{"compound": "triclinic ordered Ga0.75Al0.25P", "space_group": "P-1", "system": "neutral Al vacancy, 32-atom cell", "method": "B3PW91", "remark": "doubtful: a missing or small moment may come from starting with too little spin, or none", "calculated widest band gap in the vicinity of the Fermi level [eV]": 0.337, "calculated energy gap between occupied and unoccupied states [eV]": 0.000, "total spin moment per cell [μ_B]": 0.000, "maximum local spin moment [μ_B]": 0.000}